First-principles data

r2SCAN+SOC predicts that Cd1 Hg2 Se6 Zn3 [P1] (remark: doubtful: it includes the strain energy of another functional's geometry) has an energy of mixing from HgZn2Se3 and HgCd2Se3 in the Cc structure of 5.309 meV/atom.